We ran r2SCAN on neutral H in an interstitial position in HfTiGe₂O₈ (Imm2) (24-atom cell) and found that its largest displacement of a host atom is 0.227 angstrom.
When neutral C in an interstitial position in CoPtPdNi (I4̄m2) (32-atom cell) is calculated with PBEsol, the largest displacement of a host atom is 0.250 angstrom.
When a neutral Ca interstitial in Ca₂Rh₃AlSi₄ (P4̄m2) (30-atom cell) is calculated with r2SCAN, the largest displacement of a host atom is 1.230 angstrom.
When neutral O in an interstitial position in Hf₆GeAs₂ (P31m) (27-atom cell) is calculated with r2SCAN, the largest displacement of a host atom is 0.241 angstrom.
We ran r2SCAN on neutral antisite As on the Ga sublattice (next to 2 N) in Ga₃B₅N₄As₄ (Cm) (32-atom cell) and found that its largest displacement of a host atom is 0.127 angstrom.
We ran r2SCAN on a neutral H interstitial in Na₅H₄F (R3̄m) (30-atom cell) and found that its largest displacement of a host atom is 0.500 angstrom.
We ran r2SCAN on a neutral O interstitial in anatase-type SnO2 (I41/amd) (30-atom cell) and found that its largest displacement of a host atom is 0.570 angstrom.
We ran r2SCAN on neutral N in an interstitial position in IGZO (R3m) (28-atom cell) and found that its largest displacement of a host atom is 0.698 angstrom.
We ran r2SCAN on neutral O in an interstitial position in Y₃Zn₁₁ (C2/m) (28-atom cell) and found that its largest displacement of a host atom is 0.141 angstrom.
We ran r2SCAN on a neutral La interstitial in La3Pt2Cu2Ge4 (Immm) (33-atom cell) and found that its largest displacement of a host atom is 1.171 angstrom.
When a neutral Rb interstitial in RbMgIrCl₆ (P312) (27-atom cell) is calculated with r2SCAN, the largest displacement of a host atom is 0.307 angstrom.
We ran r2SCAN on a neutral N interstitial in Ti₄MoC₄N (R3̄m) (40-atom cell) and found that its largest displacement of a host atom is 0.514 angstrom.
When a neutral Te interstitial in La₂AsTe (P4/mmm) (32-atom cell) is calculated with r2SCAN, the largest displacement of a host atom is 2.714 angstrom.
When a neutral Pt interstitial in TiSn₂PtS₈ (P2/m) (24-atom cell) is calculated with r2SCAN+D3(BJ), the largest displacement of a host atom is 0.524 angstrom.
We ran r2SCAN on neutral O in an interstitial position in Ag₇Cu (I4/mmm) (32-atom cell) and found that its largest displacement of a host atom is 0.270 angstrom.
When a neutral Ca interstitial in SrCa3Au4 (P4/mmm) (32-atom cell) is calculated with r2SCAN, the largest displacement of a host atom is 1.335 angstrom.
When a neutral Sr interstitial in Sr₅AgO₆ (C2/m) (36-atom cell) is calculated with r2SCAN, the largest displacement of a host atom is 3.298 angstrom.
When a neutral C interstitial in Cu3Si (C2/m) (32-atom cell) is calculated with r2SCAN, the largest displacement of a host atom is 0.195 angstrom.
When neutral H in an interstitial position in MgZnGa₆ (P4/mmm) (32-atom cell) is calculated with PBEsol, the largest displacement of a host atom is 0.273 angstrom.
We ran r2SCAN on a neutral Bi interstitial in Au₃InSnBi (R3) (24-atom cell) (remark: doubtful: the cells may differ in a second way, such as a distortion that only some of them made, so their differences needn't come from the stated change) and found that its largest displacement of a host atom is 2.777 angstrom.
We ran r2SCAN on a neutral N interstitial in CrN2 (P-6m2) (36-atom cell) (remark: doubtful: the result may have an error that comes from the set-up or the analysis) and found that its largest displacement of a host atom is 0.841 angstrom.
We ran r2SCAN on neutral O in an interstitial position in vanadium digermanide (I4/mmm) (27-atom cell) and found that its largest displacement of a host atom is 0.295 angstrom.
When a neutral H interstitial in MnF2 (Pbcn) (24-atom cell) is calculated with HSE06, the largest displacement of a host atom is 0.423 angstrom.
When neutral Li in an interstitial position in haydeeite (MgH₆Cu₃O₆Cl₂) (36-atom cell) is calculated with r2SCAN, the largest displacement of a host atom is 0.680 angstrom.